Calculated properties

## CoSn4 [No. 125], -0.5% (001) biaxial strain
DFT-PBEsol results
strain normal to the (001) plane: 0.185 %

## ZnGaAlS4 [No. 82], +2.4% (001) biaxial strain
DFT-r2SCAN results
strain normal to the (001) plane: -2.415 %

## Pd2Ge [No. 129], -1.2% (001) biaxial strain
DFT-r2SCAN results
strain normal to the (001) plane: 1.006 %

## Ti3Mo4 [I4/mmm], -0.8% biaxial strain in the (001) plane
DFT-r2SCAN results
strain normal to the (001) plane: 0.690 %

## NiCu6Zn [P4/mmm], -0.75% biaxial strain in the (001) plane
DFT-r2SCAN results
strain normal to the (001) plane: 1.101 %

## Na3PuO4 [No. 69], +3.6% (001) biaxial strain
DFT-PBEsol results
strain normal to the (001) plane: -1.788 %

## PtS [No. 131], +1.5% (001) biaxial strain
DFT-r2SCAN results
strain normal to the (001) plane: -1.163 %

## CdSnZn2Te4 [No. 82], -0.75% (001) biaxial strain
DFT-HSE06 results
strain normal to the (001) plane: 1.128 %

## MgBi2O6 [P42/mnm], +2% biaxial strain in the (001) plane
DFT-r2SCAN results
strain normal to the (001) plane: -1.211 %

## YCu2Sn2 [No. 129], -2% (001) biaxial strain
DFT-r2SCAN results
strain normal to the (001) plane: 2.349 %

## Fe6Cu3PdNi2 [No. 123], -0.75% (001) biaxial strain
DFT-PBEsol results
strain normal to the (001) plane: 0.880 %

## C17H15NO4 [P1], +1% biaxial strain in the (001) plane
rVV10 results
strain normal to the (001) plane: -1.385 %

## CsK2RhO2 [No. 139], +1% (001) biaxial strain
DFT-HSE06 results
strain normal to the (001) plane: -0.781 %

## Lu3Ru2Al [P4/mmm], -1.2% biaxial strain in the (001) plane
DFT-r2SCAN results
strain normal to the (001) plane: 1.527 %

## Ta4Ru2NiAl9 [No. 99], -3% (001) biaxial strain
DFT-r2SCAN results
strain normal to the (001) plane: 4.307 %

## Pb6CdS7 [No. 139], +1% (001) biaxial strain
DFT-r2SCAN results
strain normal to the (001) plane: -0.248 %